Crystal & Symmetry & System & Theory & Remark & Hole effective mass (harmonic mean over directions) [m_e] \\
\hline
C6Cl6 & P21/c & +1% biaxial strain in the (100) plane & DFT (LDA) & doubtful & 3.613 \\
cesium orthovanadate & Imm2 & in the Cs$_{3}$TaO$_{4}$ lattice & hybrid DFT (HSE06) & doubtful & 4.584 \\